{"formula": "ordered CoGa0.5Al0.5", "sg": "P4/mmm", "case": "+3% strain along [110], no Poisson relaxation", "xc": "PET-OMat-S (machine-learned potential)", "lowest optical phonon frequency at Γ (imaginary shown as negative) [cm-1]": 161.7}
{"formula": "ordered In0.5Ga0.5As", "sg": "P3m1", "case": "+1.5% biaxial strain parallel to (11-20), zero out-of-plane strain", "xc": "GGA-PBEsol", "lowest optical phonon frequency at Γ (imaginary shown as negative) [cm-1]": 46.64}
{"formula": "L10 PdZn", "sg": "P4/mmm", "case": "+1.6% uniaxial strain along [001], other dimensions held", "xc": "GGA-PBEsol", "lowest optical phonon frequency at Γ (imaginary shown as negative) [cm-1]": 169.6}
{"formula": "chalcopyrite MgSiN2", "case": "+2.25% biaxial strain parallel to (001), zero out-of-plane strain", "xc": "GGA-PBE", "lowest optical phonon frequency at Γ (imaginary shown as negative) [cm-1]": 263.6, "average ε_∞": 4.545}
{"formula": "MgOsYLa", "sg": "F-43m", "xc": "PET-MAD-S 1.6 (machine-learned potential)", "lowest optical phonon frequency at Γ (imaginary shown as negative) [cm-1]": 84.63}
{"formula": "GaAlBi2", "sg": "P-4m2", "case": "+4.5% shear strain between [100] and [001]", "xc": "GGA-PBEsol", "lowest optical phonon frequency at Γ (imaginary shown as negative) [cm-1]": 33.23}
{"formula": "InSb", "sg": "P4/mmm", "case": "at the lattice parameters of BiSb", "xc": "GGA-PBEsol", "lowest optical phonon frequency at Γ (imaginary shown as negative) [cm-1]": 15.11}
{"formula": "Sb2SeTe2", "case": "sheet, +0.75% biaxial strain in its plane", "xc": "PET-OMat-S (machine-learned potential)", "lowest optical phonon frequency at Γ (imaginary shown as negative) [cm-1]": 46.66}
{"formula": "AuCuSnBi", "sg": "P3m1", "case": "-2% biaxial strain in the (11-20) plane", "xc": "GGA-PBE", "lowest optical phonon frequency at Γ (imaginary shown as negative) [cm-1]": 63.86}
{"formula": "rock-salt PbTe", "sg": "Fm-3m", "case": "ε_[001] = -1.2%, uniaxial", "xc": "CHGNet 0.3.0 (machine-learned potential)", "lowest optical phonon frequency at Γ (imaginary shown as negative) [cm-1]": 21.27}
{"formula": "PtS", "sg": "P42/mmc", "case": "(001)-plane biaxial strain: -1%", "xc": "GFN1-xTB (tight binding)", "remark": "doubtful: it relaxed to a cell whose proportions differ from the given one's by over 8%", "lowest optical phonon frequency at Γ (imaginary shown as negative) [cm-1]": 75.67}
{"formula": "InNiAu2", "sg": "Pmmm", "xc": "PET-OMat-S (machine-learned potential)", "lowest optical phonon frequency at Γ (imaginary shown as negative) [cm-1]": 51.40}
{"formula": "ZnCaO2", "sg": "P3m1", "case": "-4.5% biaxial strain parallel to (11-20), zero out-of-plane strain", "xc": "DFT-LDA", "lowest optical phonon frequency at Γ (imaginary shown as negative) [cm-1]": 94.45, "average ε_∞": 4.206, "directionally averaged long-wavelength refractive index": 2.051}
{"formula": "Al6Se5S", "sg": "Cm", "xc": "PET-OMat-S+D3(BJ) (machine-learned potential)", "lowest optical phonon frequency at Γ (imaginary shown as negative) [cm-1]": 47.57}
{"formula": "cubic perovskite SrLiH3", "xc": "PET-OMat-S (machine-learned potential)", "lowest optical phonon frequency at Γ (imaginary shown as negative) [cm-1]": 270.9}
{"formula": "Ag2AuSb", "sg": "P3m1", "xc": "GGA-PBE", "lowest optical phonon frequency at Γ (imaginary shown as negative) [cm-1]": 18.12}
{"formula": "ZrSiS", "sg": "P4/nmm", "case": "+1.6% biaxial strain in the (110) plane", "xc": "GGA-PBEsol", "lowest optical phonon frequency at Γ (imaginary shown as negative) [cm-1]": 129.2}
{"formula": "TiSiO4", "sg": "Pnc2", "xc": "SevenNet-l3i5 (machine-learned potential)", "lowest optical phonon frequency at Γ (imaginary shown as negative) [cm-1]": 166.1}
{"formula": "CuNi2Ru", "sg": "P-6m2", "xc": "PET-OMat-S (machine-learned potential)", "lowest optical phonon frequency at Γ (imaginary shown as negative) [cm-1]": 93.67}
{"formula": "CdZn2O3", "sg": "P63mc", "xc": "GGA-PBEsol", "lowest optical phonon frequency at Γ (imaginary shown as negative) [cm-1]": 28.12}
{"formula": "MoSe2", "case": "freestanding sheet, in-plane strain: -1%, biaxial", "xc": "GGA-PBEsol", "lowest optical phonon frequency at Γ (imaginary shown as negative) [cm-1]": 168.4}
{"formula": "Rb2PbPBr", "sg": "Cmmm", "xc": "DFT-LDA", "lowest optical phonon frequency at Γ (imaginary shown as negative) [cm-1]": 15.28}
{"formula": "Nb2PbLi2O7", "sg": "I4/mmm", "xc": "MACE-MPA-0 (machine-learned potential)", "lowest optical phonon frequency at Γ (imaginary shown as negative) [cm-1]": -143.3}
{"formula": "2H-WSSe", "case": "sheared by +4.5% between the [1-100] and [11-20] axes", "xc": "GFN1-xTB (tight binding)", "lowest optical phonon frequency at Γ (imaginary shown as negative) [cm-1]": 22.19}